Formula & System & Functional & Remark & Smallest bonded Ga–As distance [angstrom] & d_max(Ga–As) [angstrom] & Surface–adsorbate Ga–Cl bond length [angstrom] \\
\hline
pristine GaAs (110) facet & surface Ga atom (bonded to 3 As, and to Cl of the adsorbate; 0.3 Å below the adsorbate-free surface's top heavy atom) beside reacted HCl (split into Cl (on Ga) and H (on As)), surface concentration Γ = 0.74 nm⁻² & r²SCAN+rVV10 & other products may be lower & 2.46 & 2.47 & 2.22 \\